DFT results

r2SCAN+U run on Cr1 F5 In1 [Immm] finished: electron density of states mass = 1.1 m_e, effective density of conduction states at 300 K = 2.7e+19 per cm³, distance to the next conduction band of its spin = 0.74 eV, hole density of states mass = 36 m_e, effective density of valence states at 300 K = 5.3e+21 per cm³, distance to the next valence band of its spin = 0.51 eV
r2SCAN+rVV10 run on Li1 Nd2 Rb1 S4 [Cmcm] finished: electron density of states mass = 0.73 m_e, effective density of conduction states at 300 K = 1.6e+19 per cm³, distance to the next conduction band = 0.00 eV, hole mass = 1.6 m_e, hole density of states mass = 4.3 m_e, effective density of valence states at 300 K = 2.2e+20 per cm³
r2SCAN+rVV10 run on Cs2ZnVS4 [Fddd] finished: electron density of states mass = 8.9 m_e, effective density of conduction states at 300 K = 6.6e+20 per cm³, distance to the next conduction band of its spin = 0.01 eV, hole mass = 19 m_e, hole density of states mass = 9.5 m_e, effective density of valence states at 300 K = 7.4e+20 per cm³
r2SCAN meta-GGA run on Hf2 N2 O1 [P1] finished: electron density of states mass = 0.72 m_e, effective density of conduction states at 300 K = 1.5e+19 per cm³, distance to the next conduction band = 0.47 eV, hole mass = 1.4 m_e, hole density of states mass = 1.9 m_e, effective density of valence states at 300 K = 6.5e+19 per cm³